Calculated properties

We ran r2SCAN on SrMnRuGe2 [I-4m2, tetragonal] and found that its CIELAB lightness L* is 73, its CIELAB a* (+ red, − green) is -1, its b* value is 1 and its colour coordinate C* (CIELAB) is 1. When Ba3Ir4Zn4 [I-43m] is calculated with r2SCAN, the CIELAB lightness L* is 80, the CIELAB a* (+ red, − green) is 0.00, the b* value is 11 and the colour coordinate C* (CIELAB) is 11. We ran r2SCAN on La5Ni2Pd5 [C2/m, monoclinic] and found that its CIELAB lightness L* is 76, its CIELAB a* (+ red, − green) is 1, its b* value is 3 and its colour coordinate C* (CIELAB) is 3. We ran r2SCAN on Zr5Ge2 [C2/c, monoclinic] and found that its CIELAB lightness L* is 76, its CIELAB a* (+ red, − green) is 0.00, its b* value is 1 and its colour coordinate C* (CIELAB) is 1. We ran r2SCAN on Ca3Rh2Si4 [C2/m, monoclinic] and found that its CIELAB lightness L* is 73, its CIELAB a* (+ red, − green) is 1, its b* value is 3 and its colour coordinate C* (CIELAB) is 3. When AgZn15 [P-6m2, hexagonal] is calculated with r2SCAN, the CIELAB lightness L* is 91, the CIELAB a* (+ red, − green) is 0.00, the b* value is -4 and the colour coordinate C* (CIELAB) is 4. When NbWB3 [Cmcm, orthorhombic] is calculated with r2SCAN, the CIELAB lightness L* is 85, the CIELAB a* (+ red, − green) is -1, the b* value is 8 and the colour coordinate C* (CIELAB) is 8. When ScCu2Si [Cmcm, orthorhombic] is calculated with r2SCAN, the CIELAB lightness L* is 78, the CIELAB a* (+ red, − green) is -2, the b* value is 1 and the colour coordinate C* (CIELAB) is 2. We ran r2SCAN on Ba4Cd3Tl [I4/mmm, tetragonal] and found that its CIELAB lightness L* is 83, its CIELAB a* (+ red, − green) is -2, its b* value is 1 and its colour coordinate C* (CIELAB) is 2. We ran r2SCAN on Sr3Ga2Sn3 [Cmcm, orthorhombic] and found that its CIELAB lightness L* is 78, its CIELAB a* (+ red, − green) is -1, its b* value is -3 and its colour coordinate C* (CIELAB) is 3. We ran r2SCAN on Mg2Pd5Pt [Pbam, orthorhombic] and found that its CIELAB lightness L* is 81, its CIELAB a* (+ red, − green) is -1, its b* value is 0.00 and its colour coordinate C* (CIELAB) is 1. When Ba2MgAl3Ge4 [P-4m2, tetragonal] is calculated with r2SCAN, the CIELAB lightness L* is 75, the CIELAB a* (+ red, − green) is -2, the b* value is -5 and the colour coordinate C* (CIELAB) is 6. When ZrNiB4 [Cmmm, orthorhombic] is calculated with r2SCAN, the CIELAB lightness L* is 74, the CIELAB a* (+ red, − green) is -1, the b* value is 7 and the colour coordinate C* (CIELAB) is 7. When MnPdCu2 [P4/mmm, tetragonal] is calculated with r2SCAN, the CIELAB lightness L* is 83, the CIELAB a* (+ red, − green) is -5, the b* value is 2 and the colour coordinate C* (CIELAB) is 6. When Bi2PdO4 [I4cm] is calculated with r2SCAN, the CIELAB lightness L* is 55, the CIELAB a* (+ red, − green) is -1, the b* value is 3 and the colour coordinate C* (CIELAB) is 3. We ran r2SCAN on Cu2Au4ZnIn [R-3m] and found that its CIELAB lightness L* is 83, its CIELAB a* (+ red, − green) is 16, its b* value is 9 and its colour coordinate C* (CIELAB) is 18.